PET-OMat-S (machine-learned potential) predicts that Mn3Ni3AsP2 (#189) (remark: not the ground state) has an elastic constant C44 of 64.53 GPa.
PET-OMAD-S (machine-learned potential) gives In2Al2AsSb3 (#160) an elastic constant C44 of 20.06 GPa, a Poisson's ratio (Hill average) of 0.296, a Vickers hardness (empirical estimate) of 3.402 GPa, a longitudinal speed of sound in a polycrystal of 3.948 km/s, a transverse speed of sound in a polycrystal of 2.124 km/s and an elastic Debye temperature of 227.0 K.
PET-MAD-S 1.6 (machine-learned potential) predicts that CaCdBiF (calcium cadmium bismuth fluoride) (#129) has an elastic constant C44 of 21.91 GPa, a Poisson's ratio (Hill average) of 0.311, a longitudinal speed of sound in a polycrystal of 3.264 km/s, a transverse speed of sound in a polycrystal of 1.708 km/s and an elastic Debye temperature of 200.8 K.
rVV10 predicts that Ge2SbInS5 (#156) has an elastic constant C44 of 19.21 GPa and a Poisson's ratio (Hill average) of 0.303.
PBEsol predicts that LiMgAs (lithium magnesium arsenide) (#129) has an elastic constant C44 of 49.11 GPa.
PET-OMAD-S (machine-learned potential) gives Ag3Al5 intermetallic (#123) an elastic constant C44 of 12.44 GPa, a Poisson's ratio (Hill average) of 0.386, a longitudinal speed of sound in a polycrystal of 4.596 km/s, a transverse speed of sound in a polycrystal of 1.979 km/s and an elastic Debye temperature of 262.8 K.
SevenNet-0 (machine-learned potential) predicts that InBNP (#156) has an elastic constant C44 of 22.91 GPa, a Poisson's ratio (Hill average) of 0.358, a longitudinal speed of sound in a polycrystal of 5.183 km/s, a transverse speed of sound in a polycrystal of 2.438 km/s and an elastic Debye temperature of 338.6 K.
AM05 gives Cd2AsBr (#156) an elastic constant C44 of 4.14 GPa.